Simulation summary

We ran DFT-PBE on a neutral scandium-on-gallium antisite in Al3Ga2N6Sc in C2/m (36-atom cell, from the pure elements) and found that its defect formation energy is -3.61 eV.
We ran SevenNet-0 (machine-learned potential) on the neutral nitrogen interstitial in D022 Al3V in I4/mmm (36-atom cell, V-rich) and found that its defect formation energy is -0.83 eV.
We ran SevenNet-l3i5 (machine-learned potential) on a neutral Se vacancy in CdHgSeTe in Pmm2 (32-atom cell, from the pure elements) and found that its defect formation energy is 1.92 eV.
When a neutral Ni-on-Sn antisite in Ni2AuSn in Fm-3m (32-atom cell, from the pure elements) is calculated with MACE-MPA-0 (machine-learned potential), the defect formation energy is 1.39 eV.
We ran SevenNet-l3i5 (machine-learned potential) on a neutral O vacancy (next to 1 Ta and 1 Ti) in Sr2TiTaO6 in P4/mmm (30-atom cell, from the pure elements) and found that its defect formation energy is 6.00 eV.
We ran SevenNet-0 (machine-learned potential) on a neutral sulfur vacancy in STaTe in I-4m2 (24-atom cell, from the pure elements) and found that its defect formation energy is 2.81 eV.
When a neutral Ru-on-Os antisite in OsRuAl4 in C2/m (36-atom cell, from the pure elements) is calculated with DFT-PBEsol, the defect formation energy is -0.34 eV.
We ran MACE-MPA-0 (machine-learned potential) on a neutral oxygen vacancy (site 3 of 4) in InO7ScSi2 in C2 (33-atom cell, from the pure elements) and found that its defect formation energy is 5.60 eV.
When a neutral native palladium interstitial in Pd (27-atom cell, from the pure elements) is calculated with DFT-PBEsol, the defect formation energy is 6.75 eV.
When a neutral native aluminum interstitial in AlAs (32-atom cell, As-rich) is calculated with MACE-MPA-0 (machine-learned potential), the defect formation energy is 2.88 eV.
We ran DFT-PBEsol on a neutral C vacancy (site 4 of 4) in GeSi9C4 in Cm (42-atom cell, from the pure elements) and found that its defect formation energy is -0.08 eV.
We ran PET-OMat-S (machine-learned potential) on a neutral aluminum-on-cobalt antisite in AlCo in P213 (32-atom cell, Co-rich) and found that its defect formation energy is 1.01 eV.
When a neutral aluminum-on-phosphorus antisite (next to 3 Al and 1 In) in ordered In0.2Al0.8P0.6As0.4 in R3m (40-atom cell, from the pure elements) is calculated with revTPSS (remark: doubtful: it includes the strain energy of another functional's geometry), the defect formation energy is 3.66 eV.
When a neutral phosphorus-on-boron antisite in AlB2P3 in Cmc21 (72-atom cell, from the pure elements) is calculated with DFT-PBE (remark: doubtful), the defect formation energy is 2.77 eV.
When a neutral Ga-on-Sb antisite (site 5 of 5) in InGa4Sb5 in Cm (30-atom cell, from the pure elements) is calculated with PBE+D3(BJ) (remark: doubtful: it includes the strain energy of another functional's geometry), the defect formation energy is 0.90 eV.
We ran DFT-PBE on a neutral native oxygen interstitial in Li16N8Nb2O in R-3 (27-atom cell, from the pure elements) and found that its defect formation energy is -0.54 eV.
We ran MACE-MPA-0+D3(BJ) (machine-learned potential) on a neutral Na-on-S antisite (site 1 of 2) in KNa5S6 in Amm2 (36-atom cell, from the pure elements) and found that its defect formation energy is 0.11 eV.
When a neutral germanium vacancy in GeMgO6Ti2 in R3 (40-atom cell, from the pure elements) is calculated with DFT-PBE, the defect formation energy is -0.59 eV.
When a neutral gallium-on-molybdenum antisite in A15 GaMo3 (32-atom cell, Ga-rich) is calculated with DFT-PBE (remark: doubtful: it includes the strain energy of another functional's geometry), the defect formation energy is 1.24 eV.
We ran vdW-DF-C09 on a neutral sulfur-on-tungsten antisite in ordered W0.5Mo0.5S0.5Se1.5 in P3m1 (24-atom cell, from the pure elements) (remark: doubtful: it includes the strain energy of another functional's geometry) and found that its defect formation energy is 5.20 eV.
When a neutral native indium interstitial in rock-salt InTe (32-atom cell, In-rich) is calculated with PET-MAD-S 1.6 (machine-learned potential), the defect formation energy is 1.46 eV.
We ran DFT (LDA) on a neutral aluminum-on-phosphorus antisite (next to 1 Al and 3 Ga) in AlAs4Ga5P2 in Pm (24-atom cell, from the pure elements) (remark: doubtful: it includes the strain energy of another functional's geometry) and found that its defect formation energy is 2.67 eV.
We ran DFT (r2SCAN) on a neutral tungsten vacancy in ordered W0.5Mo0.5N in P63/mmc (32-atom cell, from the pure elements) (remark: doubtful) and found that its defect formation energy is 0.35 eV.
We ran rev-vdW-DF2 on a neutral tellurium vacancy (site 2 of 4) in ordered W0.25Mo0.75Te2 in P-6m2 (36-atom cell, from the pure elements) and found that its defect formation energy is 2.33 eV.